First-principles data

1. monoclinic CsAgPuSeS$_2$ (space group P2$_1$/m, monoclinic): r²SCAN+rVV10 plasma frequency 0.39 eV, rms Fermi velocity 0.88 ×10⁵ m/s, resistivity times mean free path 358 ×10⁻¹⁶ Ω m², lowest plasma frequency 0.04 eV, highest plasma frequency 0.60 eV, resistivity times mean free path along best axis 179 ×10⁻¹⁶ Ω m²
2. cubic Mg$_3$Ir$_2$Ga (space group Fd$\bar{3}$m, cubic): r²SCAN plasma frequency 2.89 eV, rms Fermi velocity 4.11 ×10⁵ m/s, resistivity times mean free path 26.1 ×10⁻¹⁶ Ω m²
3. tetragonal TaRh$_3$Zn$_2$ (space group P4/mmm, tetragonal): r²SCAN plasma frequency 2.82 eV, rms Fermi velocity 3.93 ×10⁵ m/s, resistivity times mean free path 27.8 ×10⁻¹⁶ Ω m², lowest plasma frequency 2.66 eV, highest plasma frequency 2.90 eV, resistivity times mean free path along best axis 24.2 ×10⁻¹⁶ Ω m²
4. tetragonal CrCo$_2$Zn (space group P4/mmm, tetragonal): r²SCAN plasma frequency 2.56 eV, rms Fermi velocity 2.32 ×10⁵ m/s, resistivity times mean free path 19.0 ×10⁻¹⁶ Ω m², lowest plasma frequency 2.44 eV, highest plasma frequency 2.77 eV, resistivity times mean free path along best axis 17.2 ×10⁻¹⁶ Ω m²
5. cubic V$_6$PdAl (space group Pm$\bar{3}$, cubic): r²SCAN plasma frequency 2.34 eV, rms Fermi velocity 1.72 ×10⁵ m/s, resistivity times mean free path 17.3 ×10⁻¹⁶ Ω m²
6. tetragonal Ag$_5$In$_2$Sn (space group I4/mmm, tetragonal): r²SCAN plasma frequency 7.03 eV, rms Fermi velocity 11.2 ×10⁵ m/s, resistivity times mean free path 11.7 ×10⁻¹⁶ Ω m², lowest plasma frequency 6.51 eV, highest plasma frequency 7.28 eV, resistivity times mean free path along best axis 11.1 ×10⁻¹⁶ Ω m²
7. rhombohedral MgCu$_4$Si$_2$ (space group R$\bar{3}$m, rhombohedral): r²SCAN plasma frequency 6.93 eV, rms Fermi velocity 9.07 ×10⁵ m/s, resistivity times mean free path 9.69 ×10⁻¹⁶ Ω m², lowest plasma frequency 6.39 eV, highest plasma frequency 7.18 eV, resistivity times mean free path along best axis 9.28 ×10⁻¹⁶ Ω m²
8. tetragonal Rh$_2$PdSb (space group I4/mmm, tetragonal): r²SCAN plasma frequency 5.10 eV, rms Fermi velocity 4.06 ×10⁵ m/s, resistivity times mean free path 9.28 ×10⁻¹⁶ Ω m², lowest plasma frequency 4.56 eV, highest plasma frequency 6.04 eV, resistivity times mean free path along best axis 7.18 ×10⁻¹⁶ Ω m²
9. rhombohedral Nb$_2$VMo$_2$ (space group R$\bar{3}$m, rhombohedral): r²SCAN plasma frequency 5.90 eV, rms Fermi velocity 5.40 ×10⁵ m/s, resistivity times mean free path 8.22 ×10⁻¹⁶ Ω m², lowest plasma frequency 5.87 eV, highest plasma frequency 5.92 eV, resistivity times mean free path along best axis 7.87 ×10⁻¹⁶ Ω m²
10. rhombohedral ScHf$_3$Mo$_8$ (space group R3m, rhombohedral): r²SCAN plasma frequency 4.84 eV, rms Fermi velocity 5.62 ×10⁵ m/s, resistivity times mean free path 12.5 ×10⁻¹⁶ Ω m², lowest plasma frequency 4.42 eV, highest plasma frequency 5.04 eV, resistivity times mean free path along best axis 11.6 ×10⁻¹⁶ Ω m²
11. orthorhombic LaYGa$_2$ (space group Amm2, orthorhombic): r²SCAN plasma frequency 2.28 eV, rms Fermi velocity 2.92 ×10⁵ m/s, resistivity times mean free path 29.3 ×10⁻¹⁶ Ω m², lowest plasma frequency 2.10 eV, highest plasma frequency 2.43 eV, resistivity times mean free path along best axis 28.2 ×10⁻¹⁶ Ω m²
12. orthorhombic Sc$_4$PN$_2$ (space group Cmcm, orthorhombic): r²SCAN plasma frequency 2.52 eV, rms Fermi velocity 3.05 ×10⁵ m/s, resistivity times mean free path 25.0 ×10⁻¹⁶ Ω m², lowest plasma frequency 2.09 eV, highest plasma frequency 2.71 eV, resistivity times mean free path along best axis 21.7 ×10⁻¹⁶ Ω m²
13. orthorhombic Fe$_3$Zn (space group Cmmm, orthorhombic): r²SCAN plasma frequency 4.19 eV, rms Fermi velocity 4.76 ×10⁵ m/s, resistivity times mean free path 14.3 ×10⁻¹⁶ Ω m², lowest plasma frequency 1.59 eV, highest plasma frequency 5.17 eV, resistivity times mean free path along best axis 9.96 ×10⁻¹⁶ Ω m²
14. orthorhombic Sr$_3$CaSn$_{16}$ (space group Imm2, orthorhombic): r²SCAN plasma frequency 5.05 eV, rms Fermi velocity 7.43 ×10⁵ m/s, resistivity times mean free path 15.7 ×10⁻¹⁶ Ω m², lowest plasma frequency 4.28 eV, highest plasma frequency 5.81 eV, resistivity times mean free path along best axis 12.6 ×10⁻¹⁶ Ω m²
15. tetragonal Ba$_4$AuGa (space group P4/mmm, tetragonal): r²SCAN+rVV10 plasma frequency 2.61 eV, rms Fermi velocity 3.87 ×10⁵ m/s, resistivity times mean free path 30.5 ×10⁻¹⁶ Ω m², lowest plasma frequency 1.19 eV, highest plasma frequency 3.08 eV, resistivity times mean free path along best axis 22.4 ×10⁻¹⁶ Ω m²
16. orthorhombic TiPd$_5$Cu$_2$ (space group Pbam, orthorhombic): r²SCAN plasma frequency 3.72 eV, rms Fermi velocity 4.70 ×10⁵ m/s, resistivity times mean free path 19.0 ×10⁻¹⁶ Ω m², lowest plasma frequency 2.81 eV, highest plasma frequency 4.71 eV, resistivity times mean free path along best axis 13.3 ×10⁻¹⁶ Ω m²
17. orthorhombic Ba$_2$Pt$_4$Zn$_5$ (space group Fmmm, orthorhombic): r²SCAN plasma frequency 3.03 eV, rms Fermi velocity 5.23 ×10⁵ m/s, resistivity times mean free path 32.3 ×10⁻¹⁶ Ω m², lowest plasma frequency 2.09 eV, highest plasma frequency 4.22 eV, resistivity times mean free path along best axis 18.5 ×10⁻¹⁶ Ω m²
18. C15 TaV$_2$: r²SCAN plasma frequency 3.25 eV, rms Fermi velocity 1.75 ×10⁵ m/s, resistivity times mean free path 9.58 ×10⁻¹⁶ Ω m²
19. monoclinic La$_8$CoNi$_2$Rh (space group P2/m, monoclinic): r²SCAN plasma frequency 2.24 eV, rms Fermi velocity 2.74 ×10⁵ m/s, resistivity times mean free path 29.6 ×10⁻¹⁶ Ω m², lowest plasma frequency 1.94 eV, highest plasma frequency 2.61 eV, resistivity times mean free path along best axis 22.7 ×10⁻¹⁶ Ω m²
20. tetragonal La$_2$ScAs$_2$ (space group P4/mbm, tetragonal): r²SCAN+rVV10 plasma frequency 2.53 eV, rms Fermi velocity 2.79 ×10⁵ m/s, resistivity times mean free path 23.9 ×10⁻¹⁶ Ω m², lowest plasma frequency 2.50 eV, highest plasma frequency 2.60 eV, resistivity times mean free path along best axis 22.5 ×10⁻¹⁶ Ω m²
21. triclinic Sr$_2$CoPdO$_6$ (space group P$\bar{1}$, triclinic): r²SCAN+U plasma frequency 1.13 eV, rms Fermi velocity 0.84 ×10⁵ m/s, resistivity times mean free path 35.8 ×10⁻¹⁶ Ω m², lowest plasma frequency 0.84 eV, highest plasma frequency 1.36 eV, resistivity times mean free path along best axis 26.3 ×10⁻¹⁶ Ω m²
22. orthorhombic La$_7$Ir$_2$Sn$_2$ (space group Imm2, orthorhombic): r²SCAN plasma frequency 1.40 eV, rms Fermi velocity 1.54 ×10⁵ m/s, resistivity times mean free path 43.6 ×10⁻¹⁶ Ω m², lowest plasma frequency 1.12 eV, highest plasma frequency 1.72 eV, resistivity times mean free path along best axis 31.0 ×10⁻¹⁶ Ω m²
23. tetragonal Sr$_2$MgPt$_3$Sb$_4$ (space group P$\bar{4}$m2, tetragonal): r²SCAN plasma frequency 3.73 eV, rms Fermi velocity 6.93 ×10⁵ m/s, resistivity times mean free path 25.3 ×10⁻¹⁶ Ω m², lowest plasma frequency 2.65 eV, highest plasma frequency 4.17 eV, resistivity times mean free path along best axis 20.6 ×10⁻¹⁶ Ω m²
24. tetragonal WAlGe (space group I4mm, tetragonal): r²SCAN plasma frequency 3.74 eV, rms Fermi velocity 4.16 ×10⁵ m/s, resistivity times mean free path 15.7 ×10⁻¹⁶ Ω m², lowest plasma frequency 2.77 eV, highest plasma frequency 4.14 eV, resistivity times mean free path along best axis 12.9 ×10⁻¹⁶ Ω m²
25. monoclinic La$_4$ReBr$_5$ (space group C2/m, monoclinic): r²SCAN+rVV10 plasma frequency 1.01 eV, rms Fermi velocity 1.68 ×10⁵ m/s, resistivity times mean free path 91.5 ×10⁻¹⁶ Ω m², lowest plasma frequency 0.29 eV, highest plasma frequency 1.68 eV, resistivity times mean free path along best axis 34.8 ×10⁻¹⁶ Ω m²
26. Ni3AuSi6 (space group R-3m): r²SCAN plasma frequency 5.26 eV, rms Fermi velocity 9.89 ×10⁵ m/s, resistivity times mean free path 17.8 ×10⁻¹⁶ Ω m², lowest plasma frequency 2.77 eV, highest plasma frequency 6.14 eV, resistivity times mean free path along best axis 13.1 ×10⁻¹⁶ Ω m²
27. K4MnNp3Te8 (space group R-3m): r²SCAN+rVV10 plasma frequency 1.22 eV, rms Fermi velocity 3.90 ×10⁵ m/s, resistivity times mean free path 131 ×10⁻¹⁶ Ω m², lowest plasma frequency 0.08 eV, highest plasma frequency 1.49 eV, resistivity times mean free path along best axis 87.2 ×10⁻¹⁶ Ω m²
28. monoclinic Y$_2$Zr$_4$Al$_3$N$_3$ (space group C2/c, monoclinic): r²SCAN plasma frequency 2.48 eV, rms Fermi velocity 3.35 ×10⁵ m/s, resistivity times mean free path 30.0 ×10⁻¹⁶ Ω m², lowest plasma frequency 1.71 eV, highest plasma frequency 2.95 eV, resistivity times mean free path along best axis 22.8 ×10⁻¹⁶ Ω m²
29. orthorhombic DyPtSi (space group Pnma, orthorhombic): r²SCAN plasma frequency 4.03 eV, rms Fermi velocity 5.30 ×10⁵ m/s, resistivity times mean free path 16.9 ×10⁻¹⁶ Ω m², lowest plasma frequency 3.29 eV, highest plasma frequency 5.09 eV, resistivity times mean free path along best axis 10.4 ×10⁻¹⁶ Ω m²
30. TaNb6Sb (space group Pm-3): r²SCAN plasma frequency 1.93 eV, rms Fermi velocity 2.49 ×10⁵ m/s, resistivity times mean free path 36.1 ×10⁻¹⁶ Ω m²
31. tetragonal Pd$_6$Zn$_2$As (space group P4$_2$/mnm, tetragonal): r²SCAN plasma frequency 4.43 eV, rms Fermi velocity 5.34 ×10⁵ m/s, resistivity times mean free path 14.9 ×10⁻¹⁶ Ω m², lowest plasma frequency 4.29 eV, highest plasma frequency 4.50 eV, resistivity times mean free path along best axis 14.9 ×10⁻¹⁶ Ω m²
32. YMg2CuAu4 (space group R-3m): r²SCAN plasma frequency 5.49 eV, rms Fermi velocity 7.59 ×10⁵ m/s, resistivity times mean free path 13.1 ×10⁻¹⁶ Ω m², lowest plasma frequency 4.52 eV, highest plasma frequency 5.92 eV, resistivity times mean free path along best axis 11.5 ×10⁻¹⁶ Ω m²